Computed values

With HSE06, we obtain for TaGeSi [Cmmm] an electronic DOS in a window of about ±0.2 eV centered on the Fermi energy of 0.246 states/eV per atom.
With r2SCAN, we obtain for SrIrGe2 [R-3m] an electronic DOS in a window of about ±0.2 eV centered on the Fermi energy of 0.559 states/eV per atom and a mean Fermi speed of 4.342 10⁵ m/s.
With HSE06, we obtain for Ta3TiCN3 [P4mm] an electronic DOS in a window of about ±0.2 eV centered on the Fermi energy of 0.316 states/eV per atom.
Calculations on HfTaMoRu [P4mm] with HSE06 yield an electronic DOS in a window of about ±0.2 eV centered on the Fermi energy of 0.623 states/eV per atom and a mean Fermi speed of 4.590 10⁵ m/s.
Calculations on La4NiGa3 [Pmm2] with AM05 yield an electronic DOS in a window of about ±0.2 eV centered on the Fermi energy of 1.025 states/eV per atom.
Calculations on Ti4ZnCoN2 [Amm2] with PBEsol yield an electronic DOS in a window of about ±0.2 eV centered on the Fermi energy of 0.600 states/eV per atom.
With LAK, we obtain for SrHg2Si2 [I4/mmm] an electronic DOS in a window of about ±0.2 eV centered on the Fermi energy of 0.318 states/eV per atom.
With LDA, we obtain for Ta3S2 [I4/mmm] an electronic DOS in a window of about ±0.2 eV centered on the Fermi energy of 0.515 states/eV per atom.